Calculated properties

With DFT-PBEsol, we obtain for YScPd2 (Fm-3m, No. 225) (keeping the YScCu2 lattice) an intrinsic resistivity at 300 K of 12.7 uOhm cm.